Computed values

| Compound | Symmetry | Case | Method | Remark | log₁₀[Φ/(atoms m⁻¹ s⁻¹)] at 100 °C | log₁₀[Φ/(atoms m⁻¹ s⁻¹)] at 400 °C | log₁₀[Φ/(atoms m⁻¹ s⁻¹)] at 800 °C |
|---|---|---|---|---|---|---|---|
| orthorhombic zirconium disilicide | Cmcm | phosphorus diffusing interstitially, in its stable configuration P displaces Si and occupies its site, along [100], where diffusion is fastest, PH3 and H2 partial pressures of 1 bar each, dilute limit assumed, compound formation neglected | RPBE + harmonic transition-state theory on rescaled r2SCAN geometries and vibrations | not checked against measurements; one saddle of the network is mostly a move of host atoms, with an assumed prefactor; a lower path may have been missed | -29.7 | -6.3 | 4.8 |
| cubic gold | Fm-3m | carbon diffusing interstitially, p(CH4) = p(H2) = 1 bar, assuming a dilute solution and no compound formation | RPBE + harmonic transition-state theory on rescaled r2SCAN geometries and vibrations | the same calculation in r2SCAN missed its lab check on diffusivities | -48.3 | -14.3 | 1.8 |
| cubic rhodium aluminide | Pm-3m | sulfur diffusing interstitially, p(S2) = 1 bar, dilute-solution approximation, compound formation neglected | r2SCAN + harmonic transition-state theory | not checked against measurements; the small cell strains the interstitial, raising its energy; the small cell strains the saddle, raising its energy | -60.4 | -25.7 | -9.5 |
| hexagonal titanium diboride | P6/mmm | nitrogen diffusing interstitially, NH3/H2 atmosphere with 1 bar of each gas, along the fastest direction [001], extrapolated from the dilute regime assuming no compound forms | PBEsol + harmonic transition-state theory on rescaled r2SCAN geometries and vibrations | not checked against measurements; one hop wasn't confirmed by a DFT saddle, so a barrier may be higher; reaching this path from the most stable site may cost more | -54.6 | -19.9 | -3.5 |
| HfB2 | P6/mmm | Cl migration by the interstitial mechanism, in the fastest direction, along [001], under 1 bar each of HCl and H2, as if the solution stayed dilute and no compound formed | r2SCAN+rVV10 + harmonic transition-state theory on rescaled r2SCAN geometries and vibrations | not checked against measurements | -175.5 | -89.5 | -49.6 |